Simulation summary

## alpha-boron, +2.4% (0001) biaxial strain
DFT-r2SCAN results
elastic strain energy: 13.79 meV atom⁻¹
⟨σ∥⟩ (tension positive): 12.00 GPa

## La₂Sc [C2/c, no. 15]
DFT-HSE06 results
remark: doubtful: it includes the strain energy of another functional's geometry
formation energy: 0.10 eV/atom

## sodium tin bromide (NaSnBr₃) [Cmc2₁, no. 36], (010) plane strained biaxially by +1.5%, remaining dimensions unchanged
LC-ωPBE results
theoretical direct band gap: 7.611 eV

## sulfur mononitride (NS) [P2₁/c, no. 14]
PET-OMat-S+D3(BJ) (machine-learned potential) results
remark: without LO-TO splitting
highest optical phonon frequency at Γ: 976 cm⁻¹